| Compound | Space group | Case | Functional | Remark | Result |
|---|---|---|---|---|---|
| Hf₂IrCo₂ | - | film with its surfaces parallel to the (100) planes, about 10 Å thick (on the ordered crystal's own axes), with Ni for the outermost Co | r²SCAN | - | work function φ 3.66 eV |
| Ti6Co5Cu | Immm | (001) surface, 6.3 Å film | GGA-PBEsol | - | average distance from each atom to its closest neighbor 2.462 angstrom; vertical distance between the film's topmost and bottommost nuclei 4.313 angstrom; closest atom–atom distance 2.366 angstrom |
| murdochite-type Mg₆MnO₈ | - | neutral O-site vacancy (VO) (6-fold site), 30-atom cell, from the pure elements | GGA-PBEsol | - | E_f 6.68 eV |
| calcium-intercalated graphite (CaC₆) | - | - | HSE | doubtful: it includes the strain energy of another functional's geometry | formation enthalpy -0.06 eV atom⁻¹ |
| orthorhombic Ba₂CuZn | Amm2 | - | r²SCAN | - | volume per atom 34.2 Å³/atom |
| monoclinic ordered W₀.₇₅Mo₀.₂₅S₂ | Pm | isolated sheet, 2 layers | r2SCAN+D3(BJ) | doubtful | EA 4.13 eV |
| trigonal Y₉In₃N₂ | P3̄m1 | Pb dopant on an In site (PbIn) (site 2 of 2), 1 in 6 | BLYP | - | mean density of states in a window of roughly ±0.4 eV centred on E_F 0.738 states/eV per atom |
| tetragonal BaPdCuSb₂ | P4/nmm | neutral C at an interstitial site (Cᵢ), 30-atom cell, from the pure elements | GGA-PBEsol | - | E_f 2.92 eV |